First-principles data

Crystal & Space group & Case & Theory & Remark & Result \\
\hline
amorphous InGaZnO4 & - & Ga atom (neighbours O at 1.83, 1.83, 1.84 and 1.89 Å; nearest metal Zn at 2.94 Å; 2.18 Å from the defect) at an O vacancy (charge +2; the missing O was bonded to 3 In and 1 Ga; nearest metals Ga at 2.2 Å, In at 2.2 Å, In at 2.3 Å, In at 2.6 Å and Ga at 3.4 Å) & r²SCAN ΔSCF & not checked against measurements; a learned potential made the glass; without the cell's charged background, about 0.2 eV higher per unit of positive charge & Ga 2p chemical shift in binding energy, referenced to the average of all Ga sites in the defect-free film 0.85 eV \\
amorphous indium-gallium oxide (3:1 In:Ga) & - & Ga atom (neighbours O at 1.82, 1.83 and 1.85 Å; H at 1.63 Å; nearest metal Ga at 3.23 Å; 1.63 Å from the defect) at an O vacancy holding one H (charge +1; as H on metal; the missing O was bonded to 3 In and 1 Ga; nearest metals Ga at 1.7 Å, In at 2.2 Å, In at 2.5 Å, Ga at 3.3 Å and In at 3.4 Å) & LAK ΔSCF on r²SCAN geometries & not checked against measurements; a learned potential made the glass; without the cell's charged background, about 0.2 eV higher per unit of positive charge & Ga 2p chemical shift in binding energy, referenced to the average of all Ga sites in the defect-free film 0.40 eV \\
Al2O3 on In0.5Ga0.5As(110) & - & Ga atom (bonded to 3 As at 2.43 to 2.46 Å; 0.0 Å from the defect's centre; 1.3 Å into the In0.5Ga0.5As from the interface) at a Ga dangling bond (backed by three As) (charge +1; 1.3 Å into the In0.5Ga0.5As from the interface) in a stack & PBEsol ΔSCF on HSE06 geometries & atoms' shifts narrowly missed their lab check; one small model of the interface; the alloy is an ordered stand-in & Ga 2p core-level shift relative to the mean binding energy inside defect-free In$_{0.5}$Ga$_{0.5}$As 0.55 eV; initial-state contribution to the Ga 2p core-level shift relative to the mean line position inside defect-free In$_{0.5}$Ga$_{0.5}$As 0.51 eV; final-state contribution to the Ga 2p binding-energy shift relative to the mean line inside defect-free In$_{0.5}$Ga$_{0.5}$As 0.04 eV \\
amorphous In-Ga-Zn oxide (In:Ga:Zn = 1:4:1) & - & Ga atom (neighbours O at 1.86, 1.87 and 1.88 Å; H at 1.62 Å; nearest metal Ga at 3.01 Å; 1.62 Å from the defect) at an O vacancy holding one H (charge -1; as H on metal; the missing O was bonded to 3 Ga; nearest metals Ga at 1.8 Å, Ga at 2.2 Å, Ga at 2.4 Å, Ga at 2.8 Å and Zn at 3.2 Å) & LAK ΔSCF on r²SCAN geometries & not checked against measurements; a learned potential made the glass; it may ionize in a larger cell; metals trap two of the electrons, and in HSE06 such forms are almost never as stable as charge +1; without the cell's charged background, about 0.2 eV higher per unit of positive charge & Ga 2p chemical shift in binding energy, referenced to the average of all Ga sites in the defect-free film -0.13 eV \\
amorphous phase of In-Ga-Zn-O with 1:1:2 cation stoichiometry & - & Ga atom (with a share of the trapped electrons; neighbours O at 1.84, 1.89 and 1.98 Å; nearest metal Zn at 2.45 Å; 2.1 Å from the defect) at an O vacancy (charge 0; the missing O was bonded to 1 In, 1 Ga and 2 Zn; nearest metals Zn at 1.8 Å, Ga at 2.1 Å, In at 2.5 Å, Zn at 2.6 Å and Zn at 2.9 Å) & r²SCAN ΔSCF & not checked against measurements; a learned potential made the glass & Ga 2p chemical shift in binding energy, referenced to the average of all Ga sites in the defect-free film -0.78 eV \\
wurtzite gallium(III) nitride & - & N-on-Ga antisite defect, charge +2, atom: Ga with 3 N at 1.88 to 1.91 Å, 3.7 Å from the defect & PBEsol ΔSCF on r²SCAN geometries & such values missed their lab check, which had only other elements & Ga 2p core-level shift relative to the perfect crystal 1.33 eV \\
alpha-quartz silicon dioxide & P3$_2$21 & Ga substituting for Si neighboring As substituting for Si, charge 0, atom: Ga with 4 O at 1.79 to 1.89 Å, part of the defect & r²SCAN ΔSCF & such values missed their lab check, which had only other elements & Ga 2p core-level binding energy shift relative to substitutional Ga on the Si site in charge state -1 1.28 eV; initial-state term of ΔE$_B$(Ga 2p) (reference: Ga on the Si site, defect charge -1) 1.34 eV; final-state contribution to the Ga 2p core-level shift relative to Ga on the Si site in charge state -1 -0.06 eV \\
amorphous gallium-zinc oxide (1:5 Ga:Zn) & - & Ga atom (neighbours O at 1.82, 1.83 and 1.86 Å; H at 1.62 Å; nearest metal Zn at 3.09 Å; 1.39 Å from the defect) at an O vacancy holding two H (charge +2; as one H on metal and a hydroxyl; the missing O was bonded to 2 Ga and 1 Zn; nearest metals Ga at 1.4 Å, Zn at 1.9 Å, Ga at 2.3 Å, Zn at 3.6 Å and Zn at 3.6 Å) & r²SCAN ΔSCF & not checked against measurements; a learned potential made the glass; includes a lasting rearrangement of the glass; without the cell's charged background, about 0.2 eV higher per unit of positive charge & Ga 2p chemical shift in binding energy, referenced to the average of all Ga sites in the defect-free film 0.23 eV \\
beta-Ga2O3 & C2/m & Pb on Ga's site, charge +1, on the Ga site with 6 O at 1.94 to 2.07 Å, atom: Ga with 4 O at 1.82 to 1.86 Å, 3.4 Å from the defect & HSE06 ΔSCF on r²SCAN geometries & such values missed their lab check, which had only other elements & Ga 2p binding energy shift with respect to the corresponding site in the pristine bulk 0.45 eV; Ga 2p XPS chemical shift vs. the mean of all gallium sites in the defect-free crystal 0.49 eV \\
amorphous In-Ga-Zn oxide (In:Ga:Zn = 1:3:2) & - & Ga atom (neighbours O at 1.81, 1.82 and 1.87 Å; H at 1.65 Å; nearest metal Ga at 2.81 Å; 1.65 Å from the defect) at an O vacancy holding one H (charge +1; as H on metal; the missing O was bonded to 3 Ga; nearest metals Ga at 1.7 Å, Ga at 2.0 Å, Ga at 2.2 Å, Ga at 3.5 Å and Ga at 3.5 Å) & r²SCAN ΔSCF & not checked against measurements; a learned potential made the glass; without the cell's charged background, about 0.2 eV higher per unit of positive charge & Ga 2p chemical shift in binding energy, referenced to the average of all Ga sites in the defect-free film 0.23 eV \\
amorphous phase of In-Ga-Zn-O with 3:1:2 cation stoichiometry & - & Ga atom (neighbours O at 1.89, 1.90, 1.91 and 1.96 Å; H at 1.68 Å; nearest metal Zn at 3.04 Å; 1.68 Å from the defect) at interstitial H (charge -1; as H on metal; nearest metals Ga at 1.7 Å, In at 1.9 Å, Zn at 2.2 Å, Ga at 3.0 Å and In at 3.4 Å) & HSE06 ΔSCF on r²SCAN geometries & not checked against measurements; a learned potential made the glass; the structure isn't a minimum in HSE06; usually not the lowest form at this charge; without the cell's charged background, about 0.2 eV higher per unit of positive charge & Ga 2p chemical shift in binding energy, referenced to the average of all Ga sites in the defect-free film -0.02 eV \\
amorphous gallium-zinc oxide (2:1 Ga:Zn) & - & Ga atom (with a share of the trapped electrons; neighbours O at 1.86, 1.94 and 1.95 Å; nearest metal Ga at 2.53 Å; 1.42 Å from the defect) at an O vacancy holding one H (charge -1; as H on metal; the missing O was bonded to 3 Ga; nearest metals Ga at 1.4 Å, Ga at 1.6 Å, Ga at 2.2 Å, Ga at 3.4 Å and Zn at 3.4 Å) & HSE06 ΔSCF on r²SCAN geometries & not checked against measurements; a learned potential made the glass; metals trap two of the electrons, and in HSE06 such forms are almost never as stable as charge +1; without the cell's charged background, about 0.2 eV higher per unit of positive charge & Ga 2p chemical shift in binding energy, referenced to the average of all Ga sites in the defect-free film -0.53 eV \\
diamond cubic Si & Fd-3m & Ga on Si's site next to N on Si's site, charge 0, atom: Ga with 3 Si at 2.37 to 2.38 Å and 1 N at 2.93 Å, part of the defect & HSE06 ΔSCF on r²SCAN geometries & such values missed their lab check, which had only other elements; one k-point can split like atoms by about 0.3 eV & Ga 2p core-level binding energy shift relative to substitutional Ga on the Si site in charge state -1 1.32 eV \\
amorphous In-Ga-Zn oxide (In:Ga:Zn = 1:3:6) & - & Ga atom (with a share of the trapped electrons; neighbours O at 1.84, 1.90 and 1.90 Å; nearest metal Ga at 2.34 Å; 2.94 Å from the defect) at interstitial H (charge -1; as a hydroxyl; nearest metals Ga at 2.4 Å, Zn at 2.5 Å, Zn at 2.6 Å, Zn at 2.7 Å and Ga at 2.9 Å) & r²SCAN ΔSCF & not checked against measurements; a learned potential made the glass; metals trap two of the electrons, and in HSE06 such forms are almost never as stable as charge +1; includes a lasting rearrangement of the glass; without the cell's charged background, about 0.2 eV higher per unit of positive charge & Ga 2p chemical shift in binding energy, referenced to the average of all Ga sites in the defect-free film -0.32 eV \\
a-HfO$_2$-coated a-InGa$_3$Zn$_2$O$_8$ & - & Ga atom (bonded to 5 O at 1.83 to 2.11 Å; 2.2 Å from the defect's centre; 2.5 Å into the amorphous InGa3Zn2O8 from the interface) at an O vacancy (charge +2; 2.5 Å into the amorphous InGa3Zn2O8 from the interface) in a stack & r²SCAN ΔSCF on HSE06 geometries & atoms' shifts narrowly missed their lab check; one small model of the interface; includes a wider rearrangement of the stack & Ga 2p chemical shift relative to the same atom in the absence of the defect 0.80 eV \\
amorphous phase of In-Ga-Zn-O with 2:1:1 cation stoichiometry & - & Ga atom (neighbours O at 1.82, 1.83, 1.86 and 1.92 Å; nearest metal Zn at 3.03 Å; 2.09 Å from the defect) at an O vacancy (charge +2; the missing O was bonded to 1 In, 2 Ga and 1 Zn; nearest metals Ga at 2.1 Å, Ga at 2.2 Å, In at 2.7 Å, Ga at 3.0 Å and Zn at 3.1 Å) & r²SCAN ΔSCF & not checked against measurements; a learned potential made the glass; includes a lasting rearrangement of the glass; without the cell's charged background, about 0.2 eV higher per unit of positive charge & Ga 2p chemical shift in binding energy, referenced to the average of all Ga sites in the defect-free film 0.15 eV \\